CrLi2O2F [P-3m1] was studied in r2SCAN+U, where its computed minimum direct band gap equals 3.63 eV. Within GGA-PBE, Ni4Ta [I4/m] is found to have a crystallographic density D_x of 11.39 g/cm³, an E_hull (compound itself excluded from the hull) of 34 meV per atom, a cohesion energy of 5.69 eV atom⁻¹ and a total density of states (TDOS) at E_F of 1.34 per eV per atom. Within r2SCAN meta-GGA, Pb2O3 [R-3] is found to have a crystallographic density D_x of 8.61 g/cm³, an E_hull (compound itself excluded from the hull) of 29 meV per atom and a cohesion energy of 3.91 eV atom⁻¹. Experimentally, Pb2O3 (monoclinic, P21/c) has a density of 10.05 g/cm³. BaZn2Al2 [I4/mmm] was studied in r2SCAN meta-GGA, where its fraction of incident solar radiation absorbed by a flat surface equals 40 %, its localized surface plasmon resonance quality factor −ε_1/ε_2 at 300 nm equals 0.73, its power reflection coefficient at 300 nm equals 60 %, its visible light transmittance of a film 10 nm thick equals 21 % and its reflectance difference between polarizations at 300 nm equals 15 points. TiGe2TeF6 [P1] was studied in r2SCAN+D4, where its crystallographic density D_x equals 3.86 g/cm³ and its E_hull (compound itself excluded from the hull) equals 81 meV per atom. Within HSE06 hybrid DFT, MoO2Cl2 [Cc] is found to have a computed bandgap of 3.17 eV. Within r2SCAN+rVV10 with independent particles and HSE06's gap, AgI2 [C2/m] is found to have an ε_∞ (IPA) of 5.46, a polarization anisotropy of the absorption onset of 0.14 eV, a theoretical maximum solar cell efficiency for a film 500 nm thick of 10.8 % and an optical absorption coefficient α at 589 nm of 0.07 per μm. Within r2SCAN meta-GGA, alpha-Pt2Si is found to have a r2SCAN resistivity of a square wire of width 8 nm at 300 K of 11.3 μΩ cm. Within r2SCAN meta-GGA, CdLi2F4 [Cmmm] is found to have a crystallographic density D_x of 3.98 g/cm³ and an E_hull (compound itself excluded from the hull) of 68 meV per atom. YGeBi [Cmcm] was studied in r2SCAN+rVV10, where its net magnetic moment μ equals 0.00 μB per atom. LuAl3(BO3)4 [R32] was studied in r2SCAN meta-GGA, where its volume per atom equals 8.9 Å^3/atom. ScTiNi2P2 [P21/m] was studied in r2SCAN meta-GGA (remark: the magnetic order is undecided), where its maximum local moment m_max equals 0.35 μB, its magnetization equals 0.11 T, its unsigned degree of spin polarisation at E_F equals 7 % and its E(lowest non-FM order) − E(FM) equals 1 meV per magnetic atom. LaF3 [Pmmn] was studied in r2SCAN meta-GGA, where its lowest optic-mode frequency ω_opt,min equals 91 cm^-1, its lowest polar phonon frequency equals 135 cm^-1 and its width of the range with a negative dielectric constant within the 30–330 cm⁻¹ window equals 133 cm^-1. Within r2SCAN meta-GGA, Pd3H4 [Pm-3m] is found to have a computed bandgap of 0.00 eV. Cs2PaTaO6 [Fm-3m] was studied in r2SCAN meta-GGA, where its highest Γ-point phonon frequency without LO–TO splitting equals 782 cm^-1, its position of the strongest Raman peak between 120 and 400 cm⁻¹ equals 384 cm^-1, its Raman scattering efficiency of the strongest peak in the 120–400 cm⁻¹ range equals 18.7 10⁻⁹ per cm and steradian, its total Raman efficiency S_tot in the 120–400 cm⁻¹ window without LO lines equals 33.3 10⁻⁹ per cm and steradian and its peak area of the strongest Raman mode in the 120–400 cm⁻¹ region normalized to the area of the entire spectrum equals 19 %. Within r2SCAN meta-GGA, SnTiO3 [P-31m] is found to have a ΔH_f of -2.54 eV atom⁻¹. Within r2SCAN+rVV10, HgCs2I2F2 [I4/mmm] is found to have a net magnetic moment μ of 0.00 μB per atom. Within r2SCAN+rVV10, Bi2LaS4Br [C2/m] is found to have a volume per atom of 26.3 Å^3/atom. Ga2CoLi [Fm-3m] was studied in r2SCAN meta-GGA, where its crystallographic density D_x equals 6.97 g/cm³, its E_hull (compound itself excluded from the hull) equals 52 meV per atom, its cohesion energy equals 3.22 eV atom⁻¹ and its total density of states (TDOS) at E_F equals 0.51 per eV per atom. Within r2SCAN+rVV10, MgPb2F6 [P-3m1] is found to have a ΔH_f of -2.98 eV atom⁻¹. SrAuSi [P-6m2] was studied in BEEF-vdW, where its crystallographic density D_x equals 6.87 g/cm³ and its total density of states (TDOS) at E_F equals 0.56 per eV per atom. SnCrCs2Br6 [P4/mmm] was studied in HSE06 hybrid DFT, where its computed bandgap equals 0.20 eV. CuYTe2 [P3m1] was studied in r2SCAN+rVV10, where its largest principal effective mass of holes equals 0.60 m_e, its splitting between the top two valence bands at the VBM equals 0.02 eV, its minimum energy separation to the next conduction band for states near the CBM equals 1.68 eV, its smallest separation ΔE_min to the next band for near-edge hole states equals 0.00 eV and its limited electron density-of-states effective mass equals 1.57 m_e. Within r2SCAN, of the electrons alone, at long wavelengths, CdAgTlSe2 [I-4m2] is found to have a refractive index anisotropy (Δn) of 0.009 and a refractive index of 3.072.